At the r2SCAN level, an interstitial Pd atom ($\mathrm{Pd_{i}}$) in cubic La$_{2}$O$_{3}$ (Ia$\bar{3}$, No. 206) (remark: the spin is unsure; a lower state may be missing) shows a local magnetic moment on the Pd atom in charge state -3, within its PAW sphere of 0.03 μB.